Relaxed structures from a DFT study of Al substituting for Ni at the coincidence interface of Si-terminated NiSi2(111) with O-terminated α-quartz SiO2(0001)

They can include metastable forms and reference structures, such as a clean host or a free molecule. Learned potentials proposed many of the starting structures, and made any amorphous part.

A periodic cell (AlNi36O48Si94), relaxed in r2SCAN with the first 33 atoms held:
179
Lattice="9.52 3.2978 0 -7.616 6.5957 0 -0.1953 -0.3357 27.5296" pbc="T T T"
Si -4.753 6.442 22.61
Si -0.022 7.899 22.603
Si -1.244 3.285 22.786
Si 3.394 4.51 22.949
O 3.27 1.289 23.214
O 0.032 6.485 23.381
O -1.68 4.636 23.582
O -0.311 2.35 23.738
O 7.643 2.522 23.679
O -5.038 5.407 23.823
O 2.839 5.8 23.769
O 3.867 3.497 24.172
Si -0.934 5.776 24.534
Si 3.783 1.877 24.675
Si 0.15 2.378 25.323
Si 2.154 5.787 25.291
Si 0.15 8.963 25.319
Si -5.512 5.615 25.396
Si 5.957 5.669 25.535
Ni -1.815 7.686 25.906
Ni 2.075 1.288 26.141
Ni 4.016 4.518 26.146
Ni 0.282 4.607 26.116
Ni 2.062 7.893 26.2
Ni -1.741 1.216 26.251
Ni -3.65 4.499 26.314
Si 5.871 3.309 26.742
Si 0.188 0.184 26.756
Si 2.116 3.443 26.841
Si -1.652 3.479 26.819
Si -3.659 6.703 26.821
Si 3.953 6.721 26.774
Si 0.157 6.785 26.802
Si -1.569 8.136 0.72
Si 4.17 4.824 0.843
Si 0.4 4.892 0.845
Si -1.54 1.589 0.924
Si 2.27 1.595 0.857
Si 2.259 8.19 0.893
Si -3.401 4.905 0.963
Ni 6.073 3.734 1.632
Ni 4.18 7.043 1.629
Ni 0.362 0.498 1.7
Ni -1.495 3.786 1.717
Ni 2.275 3.78 1.723
Ni -3.449 7.096 1.702
Ni 0.339 7.095 1.673
Si 4.172 2.675 2.424
Si -5.356 5.968 2.392
Si -1.538 5.996 2.431
Si 2.249 5.989 2.394
Si 6.09 5.958 2.38
Si 0.357 9.28 2.409
Si 0.382 2.68 2.452
Si 6.044 3.779 3.947
Si 0.334 0.494 4.005
Si -1.538 3.796 4.01
Si 2.259 3.777 4.008
Si -3.461 7.076 3.988
Si 0.339 7.097 3.974
Si 4.145 7.071 3.951
Ni 7.935 2.703 4.749
Ni -5.374 5.962 4.728
Ni 2.234 5.995 4.734
Ni 6.05 5.986 4.706
Ni 0.356 2.687 4.8
Ni 4.161 2.667 4.761
Ni -1.552 5.995 4.773
Si 2.256 1.543 5.531
Si -1.594 1.61 5.516
Si -3.47 4.879 5.501
Si 0.363 4.904 5.549
Si 4.141 4.887 5.458
Si 2.231 8.186 5.497
Si -1.562 8.183 5.552
Si 4.137 2.623 7.082
Si 0.333 2.688 7.114
Si 7.896 2.717 7.08
Si -5.394 5.879 7.135
Si -1.537 6.01 7.101
Si 2.306 6.036 7.135
Si 5.948 6.03 7.103
Ni 4.123 4.776 7.702
Ni 2.24 1.531 7.823
Ni -1.623 1.629 7.799
Ni -3.405 4.93 7.772
Ni 0.356 4.903 7.848
Ni 2.13 8.235 7.759
Ni -1.575 8.181 7.894
Si 0.281 0.498 8.531
Si 2.248 3.762 8.549
Si -1.575 3.811 8.581
Si 6.005 3.804 8.573
Si -3.464 7.056 8.641
Si 0.343 7.109 8.644
Ni 4.092 7.057 8.741
Si 4.104 5.139 10.009
Si -1.614 1.569 10.132
Si -3.821 4.657 10.063
Si 2.488 8.109 10.1
Si 2.277 1.579 10.164
Si 0.315 4.95 10.195
Si -1.551 8.211 10.288
Ni 0.319 0.533 10.769
Ni -1.633 3.791 10.839
Ni 2.227 3.838 10.802
Ni 5.917 3.865 10.827
Ni -3.429 6.94 10.928
Ni 0.454 7.217 10.924
Si 4.073 2.607 11.563
Si 0.365 2.708 11.552
Si 2.28 6.026 11.614
Si -5.554 6.079 11.641
Si 7.898 2.856 11.716
Si 6.081 5.941 11.806
Si -1.347 6.017 11.758
Ni 4.077 4.919 12.421
Al -3.583 5.099 12.651
Si -1.378 3.067 13.13
Si 3.799 3.061 13.834
Si 8.051 4.038 13.801
Si 4.232 6.729 13.775
Si -0.823 5.251 13.933
O 2.954 7.58 14.404
O -0.154 0.1 14.539
O 2.33 2.956 14.566
O 0.651 5.043 14.624
O 4.746 2.008 14.669
O 6.835 4.164 14.912
O -1.624 6.227 14.949
O 5.171 6.385 15.074
Si 2.236 8.681 15.366
Si 1.474 3.959 15.517
Si -2.485 7.387 15.671
Si 6.143 5.331 15.819
O 0.909 8.074 16.071
O -3.797 6.64 16.221
O 0.441 3.054 16.391
O 2.53 4.777 16.436
O -2.21 2.95 16.459
O -6.272 5.857 16.517
O 5.198 4.561 16.873
O -1.611 7.987 16.88
Si -0.88 3.212 17.336
Si -4.907 6.188 17.293
Si -0.08 8.218 17.345
Si 3.72 4.635 17.533
O -0.832 4.722 17.902
O 7.621 3.081 18.033
O -4.448 4.869 18.127
O 2.436 0.815 18.3
O 3.51 3.256 18.315
O 0.315 7.072 18.411
O 3.663 5.92 18.491
O -0.928 2.165 18.555
Si -0.288 5.723 19.057
Si 2.988 2.024 19.206
Si 7.927 4.141 19.215
Si 4.289 7.226 19.2
O 3.063 8.079 19.791
O 0.924 5.037 19.891
O -1.572 6.095 19.953
O 4.247 1.519 20.078
O 1.724 2.516 20.071
O 6.577 4.491 20.056
O -0.498 0.239 20.207
O -4.212 3.458 20.364
Si 1.114 3.765 20.886
Si -2.453 7.061 20.891
Si 2.299 8.986 20.876
Si 5.866 5.458 21.16
O -0.372 3.5 21.445
O -3.462 6.07 21.698
O 1.297 8.009 21.685
O -6.114 6.468 21.753
O -1.419 7.952 21.776
O 4.617 4.757 21.926
O 2.13 4.003 22.105
O -2.604 2.564 22.31

A periodic cell (AlNi36O48Si94), relaxed in r2SCAN with the first 33 atoms held:
179
Lattice="9.52 3.2978 0 -7.616 6.5957 0 -0.1953 -0.3357 27.5296" pbc="T T T"
Si -4.753 6.442 22.61
Si -0.022 7.899 22.603
Si -1.244 3.285 22.786
Si 3.394 4.51 22.949
O 3.27 1.289 23.214
O 0.032 6.485 23.381
O -1.68 4.636 23.582
O -0.311 2.35 23.738
O 7.643 2.522 23.679
O -5.038 5.407 23.823
O 2.839 5.8 23.769
O 3.867 3.497 24.172
Si -0.934 5.776 24.534
Si 3.783 1.877 24.675
Si 0.15 2.378 25.323
Si 2.154 5.787 25.291
Si 0.15 8.963 25.319
Si -5.512 5.615 25.396
Si 5.957 5.669 25.535
Ni -1.815 7.686 25.906
Ni 2.075 1.288 26.141
Ni 4.016 4.518 26.146
Ni 0.282 4.607 26.116
Ni 2.062 7.893 26.2
Ni -1.741 1.216 26.251
Ni -3.65 4.499 26.314
Si 5.871 3.309 26.742
Si 0.188 0.184 26.756
Si 2.116 3.443 26.841
Si -1.652 3.479 26.819
Si -3.659 6.703 26.821
Si 3.953 6.721 26.774
Si 0.157 6.785 26.802
Si -1.543 8.128 0.722
Si 4.198 4.813 0.843
Si 0.427 4.88 0.845
Si -1.508 1.58 0.924
Si 2.302 1.588 0.857
Si 2.292 8.177 0.894
Si -3.368 4.899 0.962
Ni 6.107 3.723 1.629
Ni 4.218 7.032 1.63
Ni 0.399 0.487 1.689
Ni -1.465 3.776 1.713
Ni 2.306 3.769 1.728
Ni -3.414 7.089 1.708
Ni 0.378 7.08 1.673
Si 0.413 2.667 2.449
Si 4.209 2.669 2.429
Si 6.128 5.944 2.387
Si -5.32 5.955 2.391
Si -1.5 5.985 2.429
Si 2.292 5.976 2.4
Si 0.396 9.267 2.4
Si 6.104 3.759 3.946
Si 0.394 0.472 3.996
Si -1.49 3.78 4.007
Si 2.31 3.757 4.014
Si -3.406 7.063 3.994
Si 0.406 7.072 3.974
Si 4.21 7.051 3.955
Ni -5.315 5.938 4.728
Ni 2.312 5.971 4.743
Ni 6.115 5.96 4.718
Ni 0.389 9.273 4.732
Ni 0.395 2.662 4.791
Ni 4.22 2.659 4.769
Ni -1.491 5.982 4.768
Si 2.311 1.526 5.504
Si -1.537 1.573 5.536
Si -3.405 4.858 5.501
Si 0.428 4.883 5.53
Si 4.218 4.87 5.495
Si -1.491 8.172 5.541
Si 2.297 8.162 5.504
Si 4.214 2.614 7.081
Si 0.396 2.656 7.099
Si -5.305 5.834 7.142
Si -1.447 5.993 7.091
Si 2.404 6.02 7.141
Si 6.029 6.019 7.124
Si 0.373 9.283 7.066
Ni 2.3 1.509 7.78
Ni -1.551 1.579 7.839
Ni 4.224 4.762 7.76
Ni -3.305 4.913 7.774
Ni 0.451 4.88 7.824
Ni 2.215 8.208 7.768
Ni -1.483 8.177 7.876
Si 2.32 3.725 8.534
Si -1.482 3.782 8.538
Si 0.381 0.451 8.556
Si -3.394 7.046 8.575
Si 0.433 7.071 8.628
Si 6.087 3.777 8.674
Ni 4.205 7.09 8.801
Si 4.027 5.168 10.008
Si 2.344 1.53 10.083
Si -3.53 4.73 10.132
Si 2.479 8.072 10.131
Si -1.448 1.488 10.161
Si 0.384 4.874 10.164
Si -1.483 8.076 10.235
Ni 0.484 0.442 10.825
Ni -1.5 3.692 10.785
Ni 2.293 3.793 10.79
Ni -3.374 6.944 10.842
Ni 0.473 7.11 10.913
Al 5.976 3.775 11.233
Ni 4.22 7.108 11.448
Si 0.468 2.643 11.569
Si -1.426 5.916 11.632
Si 2.186 5.918 11.745
Si -5.293 6.024 11.682
Si 3.896 2.397 11.764
Si 0.544 9.296 11.761
Si -3.32 2.871 11.895
Ni 4.102 4.754 12.406
Si -1.294 3.051 13.125
Si 4 6.674 13.672
Si 8.084 4.063 13.823
Si 3.684 3.055 13.924
Si -0.941 5.273 13.881
O 2.846 7.545 14.461
O -0.168 0.116 14.627
O 0.519 5.147 14.632
O 2.226 3.069 14.664
O 4.642 2.087 14.833
O -1.842 6.237 14.806
O 5.213 6.546 14.781
O 6.814 4.251 14.869
Si 2.146 8.653 15.425
Si 1.301 4.05 15.556
Si 6.025 5.443 15.668
Si -2.622 7.35 15.678
O 0.771 8.071 16.044
O -3.944 6.597 16.192
O 0.236 3.089 16.32
O -2.41 3.028 16.479
O 4.944 4.677 16.586
O 2.27 4.861 16.573
O -6.392 5.77 16.626
O -1.704 7.813 16.918
Si -1.043 3.22 17.322
Si -4.986 6.13 17.322
Si -0.186 8.159 17.346
Si 3.599 4.638 17.486
O 7.461 3.024 18.032
O -0.922 4.699 17.951
O -4.477 4.804 18.114
O 3.509 3.188 18.176
O 2.42 0.753 18.348
O 0.305 7.036 18.394
O -1.043 2.112 18.485
O 3.687 5.827 18.558
Si -0.32 5.709 19.067
Si 2.991 2.018 19.165
Si 7.884 4.078 19.187
Si 4.31 7.161 19.219
O 3.097 8.002 19.844
O 0.901 5.043 19.898
O 1.738 2.555 20.021
O -1.584 6.121 19.966
O -0.452 0.182 20.08
O 4.251 1.559 20.065
O 6.593 4.413 20.116
O -4.143 3.421 20.346
Si 1.114 3.767 20.88
Si -2.466 7.092 20.893
Si 2.313 8.97 20.858
Si 5.886 5.425 21.176
O -0.37 3.478 21.439
O -3.474 6.085 21.681
O -6.121 6.473 21.748
O 1.283 8.029 21.672
O -1.43 7.965 21.792
O 4.615 4.758 21.928
O 2.132 3.998 22.099
O -2.6 2.548 22.331

A periodic cell (AlNi36O48Si94), relaxed in r2SCAN with the first 33 atoms held:
179
Lattice="9.52 3.2978 0 -7.616 6.5957 0 -0.1953 -0.3357 27.5296" pbc="T T T"
Si -4.753 6.442 22.61
Si -0.022 7.899 22.603
Si -1.244 3.285 22.786
Si 3.394 4.51 22.949
O 3.27 1.289 23.214
O 0.032 6.485 23.381
O -1.68 4.636 23.582
O -0.311 2.35 23.738
O 7.643 2.522 23.679
O -5.038 5.407 23.823
O 2.839 5.8 23.769
O 3.867 3.497 24.172
Si -0.934 5.776 24.534
Si 3.783 1.877 24.675
Si 0.15 2.378 25.323
Si 2.154 5.787 25.291
Si 0.15 8.963 25.319
Si -5.512 5.615 25.396
Si 5.957 5.669 25.535
Ni -1.815 7.686 25.906
Ni 2.075 1.288 26.141
Ni 4.016 4.518 26.146
Ni 0.282 4.607 26.116
Ni 2.062 7.893 26.2
Ni -1.741 1.216 26.251
Ni -3.65 4.499 26.314
Si 5.871 3.309 26.742
Si 0.188 0.184 26.756
Si 2.116 3.443 26.841
Si -1.652 3.479 26.819
Si -3.659 6.703 26.821
Si 3.953 6.721 26.774
Si 0.157 6.785 26.802
Si -1.545 8.145 0.718
Si 4.195 4.831 0.842
Si 0.424 4.902 0.844
Si -1.515 1.603 0.922
Si 2.297 1.608 0.856
Si 2.29 8.199 0.893
Si -3.369 4.919 0.961
Ni 6.103 3.744 1.632
Ni 4.218 7.052 1.628
Ni 0.389 0.514 1.688
Ni -1.467 3.797 1.717
Ni 2.304 3.792 1.726
Ni -3.418 7.111 1.702
Ni 0.373 7.108 1.673
Si 4.204 2.691 2.431
Si -5.327 5.982 2.379
Si -1.503 6.009 2.425
Si 2.287 6.002 2.395
Si 6.125 5.966 2.39
Si 0.391 9.295 2.41
Si 0.412 2.694 2.455
Si 6.096 3.796 3.949
Si 0.383 0.52 3.996
Si -1.489 3.812 4.01
Si 2.309 3.802 4.01
Si -3.41 7.101 3.987
Si 0.398 7.118 3.973
Si 4.205 7.092 3.952
Ni 7.998 2.727 4.75
Ni -5.331 5.99 4.705
Ni 2.302 6.023 4.734
Ni 6.11 5.995 4.726
Ni 0.404 2.709 4.804
Ni 4.213 2.693 4.771
Ni -1.496 6.016 4.759
Si -1.531 1.627 5.545
Si 2.308 1.565 5.525
Si -3.424 4.905 5.475
Si 0.43 4.934 5.532
Si 4.199 4.909 5.484
Si -1.498 8.208 5.537
Si 2.295 8.209 5.507
Si 0.417 2.715 7.114
Si 4.211 2.658 7.086
Si 7.988 2.752 7.081
Si -5.328 5.914 7.113
Si -1.464 6.05 7.076
Si 2.401 6.08 7.146
Si 6.008 6.056 7.131
Ni 4.194 4.801 7.741
Ni -3.359 4.977 7.732
Ni 2.308 1.558 7.815
Ni 0.458 4.957 7.831
Ni 2.223 8.273 7.775
Ni -1.529 1.654 7.856
Ni -1.487 8.217 7.866
Si -1.499 3.877 8.439
Si 0.389 0.506 8.592
Si 2.317 3.776 8.557
Si 6.085 3.823 8.593
Si -3.383 7.1 8.597
Si 0.432 7.159 8.639
Ni 4.168 7.072 8.821
Si 2.37 1.554 10.149
Si -3.731 4.823 10.059
Si 4.173 5.062 10.059
Si -1.48 1.467 10.183
Si 0.463 5.025 10.171
Si 2.523 8.139 10.153
Si -1.456 8.234 10.249
Ni 2.275 3.81 10.811
Ni 0.48 0.457 10.864
Ni 6.02 3.831 10.864
Al -1.595 3.875 10.866
Ni -3.33 6.984 10.877
Ni 0.532 7.227 10.932
Ni 4.262 7.095 11.475
Si 0.459 2.611 11.622
Si 4.129 2.57 11.598
Si -5.281 6.047 11.749
Si 2.242 5.97 11.721
Si 8.007 2.81 11.773
Si -1.302 6.17 11.768
Si 6.128 5.841 11.925
Ni 4.051 4.779 12.495
Si -1.319 2.963 13.221
Si 4.052 6.651 13.723
Si 3.737 3.019 13.876
Si 8.075 3.996 13.88
Si -0.925 5.206 13.907
O 2.884 7.502 14.509
O -0.156 0.057 14.648
O 2.273 2.967 14.624
O 0.557 5.044 14.601
O 4.667 1.957 14.707
O 5.279 6.533 14.818
O 6.798 4.173 14.917
O -1.829 6.098 14.904
Si 1.358 3.963 15.525
Si 2.158 8.604 15.456
Si 6.061 5.407 15.704
Si -2.618 7.287 15.663
O 0.774 8.02 16.053
O -3.965 6.592 16.198
O 0.304 3.029 16.341
O -2.344 2.981 16.48
O 2.326 4.804 16.517
O 4.987 4.665 16.644
O -6.404 5.742 16.667
O -1.718 7.829 16.887
Si -0.985 3.185 17.328
Si -4.989 6.112 17.337
Si -0.2 8.149 17.34
Si 3.613 4.617 17.492
O -0.881 4.672 17.941
O 7.465 3.02 18.017
O -4.469 4.784 18.117
O 3.51 3.172 18.188
O 2.419 0.734 18.367
O 0.273 7.037 18.407
O -1.011 2.093 18.506
O 3.655 5.82 18.552
Si -0.32 5.692 19.069
Si 2.992 2.002 19.176
Si 7.893 4.058 19.186
Si 4.309 7.14 19.217
O 0.908 5.041 19.902
O 3.109 7.985 19.858
O 1.742 2.547 20.032
O -1.595 6.083 19.965
O -0.449 0.151 20.075
O 4.258 1.542 20.066
O 6.603 4.391 20.12
O -4.137 3.392 20.331
Si 1.116 3.763 20.883
Si -2.461 7.071 20.89
Si 2.321 8.954 20.864
Si 5.893 5.406 21.174
O -0.369 3.478 21.44
O -3.472 6.076 21.688
O -6.119 6.473 21.747
O 1.292 8.02 21.686
O -1.421 7.952 21.778
O 4.618 4.748 21.929
O 2.131 3.998 22.103
O -2.598 2.544 22.329

A slab (AlNi36O48Si94), relaxed in r2SCAN with the first 33 atoms held:
179
Lattice="9.52 3.2978 0 -7.616 6.5957 0 0 0 39.83" pbc="T T F"
Si -4.753 6.442 14.971
Si -0.022 7.899 14.964
Si -1.244 3.285 15.147
Si 3.394 4.51 15.31
O 3.27 1.289 15.575
O 0.032 6.485 15.743
O -1.68 4.636 15.944
O 0.027 9.118 16.041
O -0.311 2.35 16.1
O 2.839 5.8 16.13
O -5.038 5.407 16.185
O 3.867 3.497 16.533
Si -0.934 5.776 16.896
Si 3.783 1.877 17.036
Si 0.15 2.378 17.685
Si 2.154 5.787 17.652
Si 0.15 8.963 17.681
Si -5.512 5.615 17.757
Si 5.957 5.669 17.897
Ni -1.815 7.686 18.267
Ni 2.075 1.288 18.502
Ni 4.016 4.518 18.508
Ni 0.282 4.607 18.478
Ni 7.779 4.514 18.612
Ni 2.062 7.893 18.561
Ni -3.65 4.499 18.675
Si 0.188 0.184 19.118
Si 5.871 3.309 19.104
Si 3.953 6.721 19.136
Si 2.116 3.443 19.202
Si -1.652 3.479 19.181
Si -3.659 6.703 19.183
Si 0.157 6.785 19.164
O 6.503 5.011 6.494
O -1.649 6.484 6.516
O 3.004 8.059 6.519
O 1.887 3.215 6.591
O 7.274 3.979 7.468
O 2.558 2.165 7.618
O 3.39 6.954 7.629
O -1.045 5.51 7.652
Si 6.287 5.109 8.092
Si -2.116 6.669 8.054
Si 2.56 8.287 8.058
Si 1.566 3.329 8.172
O -3.59 6.289 8.524
O 1.033 8.227 8.506
O 0.145 2.9 8.765
O 4.921 4.629 8.768
O -2.541 3.001 8.943
O -6.203 6.038 9.008
O -1.564 7.87 8.977
O 2.24 4.487 9.076
Si -4.744 6.311 9.646
Si -0.117 8.201 9.63
Si -1.126 3.185 9.721
Si 3.682 4.715 9.793
O -0.958 4.674 10.322
O 2.786 1.161 10.357
O 7.375 3.027 10.394
O 3.728 6.164 10.499
O -4.406 5.139 10.72
O 0.258 7.028 10.683
O -1.154 2.125 10.942
O 3.83 3.552 10.912
Si -0.328 5.706 11.399
Si 3.158 2.213 11.522
Si 4.383 7.233 11.519
Si 7.894 4.016 11.569
O 0.895 5.06 12.249
O 1.781 2.591 12.297
O 9.181 3.379 12.288
O -1.571 6.13 12.329
O 3.164 7.851 12.355
O 4.248 1.547 12.495
O 5.445 6.529 12.512
O 6.691 4.237 12.64
Si 1.129 3.765 13.206
Si 2.351 8.927 13.214
Si -2.46 7.068 13.275
Si 5.916 5.356 13.522
O -0.34 3.457 13.808
O 1.264 8.057 14.029
O -3.472 6.053 14.057
O -6.124 6.484 14.111
O -1.444 7.942 14.191
O 4.626 4.773 14.31
O 2.151 3.992 14.433
O -2.617 2.596 14.679
Si -1.742 7.789 20.62
Si 0.23 4.542 20.742
Si 4.004 4.475 20.739
Si 2.105 1.248 20.752
Si 7.817 4.536 20.819
Si 2.097 7.836 20.788
Si -3.569 4.553 20.856
Ni 5.91 3.388 21.526
Ni 4.017 6.693 21.526
Ni 0.203 0.146 21.584
Ni -1.667 3.435 21.601
Ni 2.109 3.436 21.618
Ni -3.62 6.742 21.596
Ni 0.179 6.745 21.565
Si 0.215 2.331 22.326
Si 4.008 2.327 22.308
Si -5.519 5.612 22.29
Si -1.7 5.645 22.308
Si 2.09 5.641 22.293
Si 5.927 5.609 22.281
Si 0.199 8.932 22.292
Si 5.9 3.427 23.847
Si 0.197 0.139 23.896
Si -1.689 3.442 23.896
Si 2.115 3.427 23.908
Si -3.609 6.712 23.886
Si 0.207 6.746 23.871
Si 4.005 6.713 23.857
Ni 4.018 2.307 24.64
Ni -5.517 5.593 24.636
Ni -1.686 5.642 24.639
Ni 2.103 5.644 24.643
Ni 5.909 5.63 24.615
Ni 0.188 8.95 24.628
Ni 0.203 2.338 24.663
Si 2.102 1.189 25.391
Si -3.596 4.527 25.403
Si 0.223 4.548 25.428
Si 4.008 4.527 25.377
Si 7.792 4.555 25.422
Si -1.69 7.83 25.418
Si 2.087 7.831 25.416
Si 0.196 2.334 26.98
Si 4 2.253 26.958
Si -1.641 5.659 26.966
Si 5.802 5.694 27.04
Si 0.174 8.975 26.963
Si -5.513 5.468 27.062
Si 2.212 5.691 27.064
Ni 4.006 4.387 27.631
Ni 2.075 1.159 27.666
Ni 0.236 4.548 27.729
Ni -3.475 4.595 27.679
Ni 7.794 4.582 27.719
Ni -1.675 7.836 27.736
Ni 1.983 7.88 27.695
Si 2.102 3.377 28.409
Si 0.175 0.121 28.497
Si 5.907 3.447 28.48
Si -1.678 3.456 28.528
Si -3.603 6.742 28.469
Si 0.206 6.729 28.564
Ni 4.005 6.722 28.588
Si 3.949 4.608 29.938
Si 2.107 1.192 30.003
Si -3.766 4.479 29.989
Si 7.848 4.484 30.038
Si 2.282 7.725 30.038
Si 0.147 4.55 30.084
Si -1.671 7.84 30.097
Ni 2.012 3.397 30.632
Ni -3.614 6.737 30.724
Ni -1.723 3.422 30.845
Ni 5.869 3.444 30.754
Ni -7.387 6.666 30.773
Ni 0.254 6.735 30.858
Ni 4.039 6.596 31.134
Si 3.921 2.375 31.503
Si -1.703 5.719 31.527
Si 0.281 2.225 31.607
Si 2.072 5.485 31.63
Si -5.488 5.645 31.629
Si 6.005 5.6 31.567
Si 0.197 8.939 31.6
Si 2.274 3.351 33.052
Si -2.503 4.306 33.149
Si -1.467 2.284 33.158
Si 6.447 3.756 33.175
Al 4.159 5 33.301
Si 4.63 7.425 33.348

A slab (Ni37O48Si94), relaxed in r2SCAN with the first 33 atoms held:
179
Lattice="9.52 3.2978 0 -7.616 6.5957 0 0 0 39.83" pbc="T T F"
Si -4.753 6.442 14.971
Si -0.022 7.899 14.964
Si -1.244 3.285 15.147
Si 3.394 4.51 15.31
O 3.27 1.289 15.575
O 0.032 6.485 15.743
O -1.68 4.636 15.944
O 0.027 9.118 16.041
O -0.311 2.35 16.1
O 2.839 5.8 16.13
O -5.038 5.407 16.185
O 3.867 3.497 16.533
Si -0.934 5.776 16.896
Si 3.783 1.877 17.036
Si 0.15 2.378 17.685
Si 2.154 5.787 17.652
Si 0.15 8.963 17.681
Si -5.512 5.615 17.757
Si 5.957 5.669 17.897
Ni -1.815 7.686 18.267
Ni 2.075 1.288 18.502
Ni 4.016 4.518 18.508
Ni 0.282 4.607 18.478
Ni 7.779 4.514 18.612
Ni 2.062 7.893 18.561
Ni -3.65 4.499 18.675
Si 0.188 0.184 19.118
Si 5.871 3.309 19.104
Si 3.953 6.721 19.136
Si 2.116 3.443 19.202
Si -1.652 3.479 19.181
Si -3.659 6.703 19.183
Si 0.157 6.785 19.164
O 6.509 4.997 6.501
O -1.653 6.471 6.519
O 3.005 8.06 6.523
O 1.882 3.207 6.593
O 7.276 3.966 7.48
O 2.556 2.159 7.621
O 3.394 6.954 7.631
O -1.046 5.502 7.657
Si 6.287 5.099 8.098
Si -2.118 6.66 8.058
Si 2.56 8.284 8.062
Si 1.564 3.323 8.175
O -3.59 6.28 8.532
O 1.034 8.22 8.51
O 0.144 2.893 8.772
O 4.918 4.624 8.769
O -2.542 2.991 8.95
O -6.205 6.037 9.013
O -1.565 7.865 8.976
O 2.237 4.483 9.076
Si -0.119 8.195 9.631
Si -1.127 3.176 9.727
Si -4.746 6.308 9.652
Si 3.679 4.713 9.793
O -0.962 4.666 10.328
O 2.787 1.161 10.359
O 7.37 3.021 10.396
O 3.723 6.165 10.495
O -4.413 5.139 10.73
O 0.255 7.022 10.683
O -1.152 2.116 10.949
O 3.827 3.554 10.917
Si -0.329 5.7 11.401
Si 3.159 2.212 11.525
Si 4.387 7.222 11.522
Si 7.902 4.003 11.572
O 0.896 5.056 12.248
O 1.782 2.586 12.301
O 9.197 3.357 12.268
O -1.57 6.125 12.332
O 3.179 7.827 12.383
O 4.253 1.546 12.493
O 5.459 6.505 12.495
O 6.71 4.22 12.657
Si 1.13 3.763 13.207
Si 2.358 8.918 13.216
Si -2.46 7.066 13.275
Si 5.923 5.345 13.522
O -0.34 3.455 13.808
O 1.263 8.058 14.028
O -3.473 6.052 14.056
O -6.124 6.485 14.111
O -1.445 7.94 14.192
O 4.628 4.77 14.31
O 2.152 3.993 14.433
O -2.619 2.597 14.681
Si -1.746 7.786 20.62
Si 0.227 4.54 20.742
Si 4.002 4.474 20.738
Si 2.105 1.246 20.753
Si 7.817 4.532 20.819
Si 2.094 7.834 20.788
Si -3.571 4.547 20.857
Ni 5.907 3.385 21.524
Ni 4.013 6.689 21.528
Ni 0.203 0.143 21.587
Ni -1.667 3.43 21.601
Ni 2.108 3.435 21.615
Ni -3.621 6.736 21.598
Ni 0.174 6.743 21.561
Si 0.216 2.328 22.328
Si 4.005 2.322 22.301
Si -5.521 5.608 22.295
Si -1.7 5.639 22.309
Si 2.085 5.639 22.29
Si 5.925 5.606 22.276
Si 0.198 8.929 22.292
Si 5.898 3.421 23.845
Si 0.198 0.135 23.899
Si -1.687 3.435 23.898
Si 2.112 3.424 23.904
Si -3.612 6.701 23.889
Si 0.201 6.743 23.869
Si 4.002 6.708 23.858
Ni 4.014 2.297 24.628
Ni -5.519 5.585 24.644
Ni -1.686 5.633 24.639
Ni 2.092 5.643 24.639
Ni 5.911 5.627 24.609
Ni 0.185 8.947 24.626
Ni 0.208 2.335 24.665
Si 4.003 4.521 25.343
Si 2.102 1.183 25.399
Si -3.595 4.521 25.41
Si 0.222 4.541 25.444
Si 7.795 4.553 25.419
Si -1.693 7.821 25.414
Si 2.081 7.829 25.422
Si 3.997 2.237 26.951
Si 0.195 2.325 26.989
Si -1.64 5.638 26.971
Si 5.81 5.683 27.032
Si 0.165 8.966 26.963
Si -5.519 5.462 27.072
Si 2.195 5.682 27.062
Ni 4.004 4.379 27.581
Ni 2.076 1.152 27.674
Ni -3.477 4.578 27.685
Ni 7.792 4.574 27.708
Ni -1.681 7.82 27.725
Ni 1.97 7.878 27.702
Ni 0.236 4.531 27.75
Si 2.116 3.371 28.436
Si 0.167 0.124 28.506
Si 5.901 3.436 28.461
Si -3.604 6.726 28.481
Si -1.678 3.439 28.556
Si 0.196 6.714 28.578
Ni 3.998 6.699 28.567
Si 3.958 4.658 29.842
Si 2.101 1.185 30.022
Si -3.769 4.431 29.998
Si 2.222 7.727 30.038
Si 0.175 4.53 30.128
Si 7.838 4.473 30.052
Si -1.704 7.83 30.093
Ni 2.099 3.408 30.665
Ni 5.864 3.449 30.698
Ni -3.627 6.68 30.739
Ni -7.376 6.669 30.784
Ni -1.718 3.368 30.875
Ni 0.197 6.737 30.87
Ni 3.932 6.607 31.074
Si 3.928 2.196 31.546
Si -5.493 5.606 31.65
Si -1.734 5.659 31.563
Si 0.18 8.951 31.617
Si 0.326 2.221 31.737
Si 5.928 5.635 31.674
Si 1.955 5.518 31.801
Ni 4.081 4.321 32.178
Si 2.034 3.498 33.136
Si -1.572 2.191 33.173
Si 6.326 3.602 33.151
Si -2.649 4.205 33.161
Si 4.441 7.143 33.329
